According to r2SCAN, Hf2CrN3 (Immm, #71) ((001) plane strained biaxially by -0.75%) has a first-shell Cr bond distance (max.) of 2.223 angstrom and a strain perpendicular to the (001) plane of 0.558 %.

According to r2SCAN, NbCrCo (Imma, #74) (under 3 GPa) has a first-shell Cr bond distance (max.) of 2.394 angstrom and a volumetric change of -1.177 %.